At the ωB97M-V/SMD//B3LYP-D4 level, the breaking of the Ga-As bond in a cluster model of GaAs, GaCl2(H2O)-AsH2, on reaction with HF in the aqueous phase (3 further explicit waters, etchant at 1 mol/L, a path on which the metal first binds the new group) (remark: this method missed its lab check; includes the metal's uptake of water; the metal may hold too few waters) shows an electronic energy of the product complex relative to the separated reactants of -49.7 kJ/mol.
At the ωB97M-V/SMD//B3LYP-D4 level, the aqueous cleavage of the Ge-Ge bond of Ge(SiH3)2(OH)-GeH3 (a cluster model of SiGe) by OH⁻ (3 further explicit waters, etchant at 1 mol/L, associative path) (remark: this method missed its lab check) shows an electronic energy of the product complex relative to the separated reactants of -36.7 kJ/mol.
According to ωB97M-V/SMD//B3LYP-D4, the breaking of the Si-O bond in a cluster model of SiO2, Si(OSiH3)(OH)2-OSiH3, on reaction with HF in the aqueous phase (1 further explicit water, etchant at 1 mol/L, associative path) (remark: this method missed its lab check) has an electronic energy of the product complex relative to the separated reactants of -42.2 kJ/mol.
According to ωB97M-V/SMD//B3LYP-D4, the aqueous cleavage of the Si-H bond of Si(OSiH3)3-H (a cluster model of silicon's native oxide) by OH⁻ (3 further explicit waters, etchant at 1 mol/L, associative path) (remark: this method missed its lab check) has an electronic energy of the product complex relative to the separated reactants of -149.6 kJ/mol.
At the ωB97M-V/SMD//B3LYP-D4 level, In–O bond cleavage in In(OH)2(H2O)-OIn(OH)2(H2O) (a cluster model of In2O3) by aqueous NH2OH attacking through its O atom (3 further explicit waters, etchant at 1 mol/L, a path on which the metal first binds the new group) (remark: this method missed its lab check; includes the metal's uptake of water; the metal may hold too few waters; forms with a further bridge, which can be much lower, were left out) shows an electronic energy of the product complex relative to the separated reactants of -90.3 kJ/mol.
According to ωB97M-V/SMD//B3LYP-D4, the aqueous cleavage of the Si-O bond of Si(OH)3-OGa(OH)2(H2O) (a cluster model of a silicate of Ga) by water (3 further explicit waters, in pure water, associative path) (remark: this method missed its lab check; includes the metal's uptake of water; the metal may hold too few waters; forms with a further bridge, which can be much lower, were left out) has an electronic energy of the product complex relative to the separated reactants of -56.0 kJ/mol.
According to ωB97M-V/SMD//B3LYP-D4, the aqueous SiH(GeH3)F-GeH3 + HF2⁻ reaction (Si–Ge cleavage, SiGe cluster model) (3 further explicit waters, etchant at 1 mol/L, associative path) (remark: this method missed its lab check) has an electronic energy of the product complex relative to the separated reactants of -153.4 kJ/mol.
According to ωB97M-V/SMD//B3LYP-D4, Si–H bond scission by OH⁻(aq) in the SiGe model cluster SiH(GeH3)2–H (3 further explicit waters, etchant at 1 mol/L, associative path) (remark: this method missed its lab check) has an electronic energy of the product complex relative to the separated reactants of -91.9 kJ/mol.